DFT results

| crystal | case | theory | remark | result |
|---|---|---|---|---|
| amorphous phase of InGaZnO₄ (3 K/ps quench) | Ga atom (bonded to 4 O; 1.87 Å from the defect) at an O vacancy (charge +2; the missing O was bonded to 2 Ga and 1 Zn; nearest metals Ga at 1.9 Å, Ga at 2.0 Å, Zn at 2.7 Å, Zn at 2.8 Å and Zn at 3.2 Å) | r²SCAN | such values missed their lab check; a learned potential made the glass | NQCC C_Q for Ga-71 24.8 MHz; electric field gradient asymmetry parameter 0.46 |
| methylated a-SiO₂ slab modeling SiOCH, bearing 2.8 Si-CH₃ groups and 1.4 OH groups per nm² | reaction [C7H5O2]* + Ru(EtCp)2 → EtCp* + [C7H5O2]Ru(EtCp) (Ru(EtCp)2 = bis(ethylcyclopentadienyl)ruthenium) at a full inhibitor layer of benzoic acid (bound by PhCOOH + OH* → C7H5O2* + H2O; 0.7 per nm²), 1.45 nm² of surface per supercell | rev-vdW-DF2//r²SCAN+rVV10 | not checked against measurements; one patch of a glass that a learned potential made; the slab may have a lower form | reaction energy including product desorption, relative to the separated reactants 2.70 eV |
| clean monoclinic HfO₂(1̄11) surface | C atom (bonded to 3 H and C; 1.9 Å above the adsorbate-free surface's top heavy atom; one of 2 alike) of intact adsorbed AlEt3, adsorbed at an areal density of 0.76/nm² | PBEsol ΔSCF on r²SCAN+rVV10 geometries | not checked against measurements | ΔEB(C 1s) relative to C bound to 3 H and C in the free Al(C2H5)3 molecule -0.69 eV |
| Si | - | r²SCAN | - | top of the phonon bands (216-site supercell) 519 cm-1 |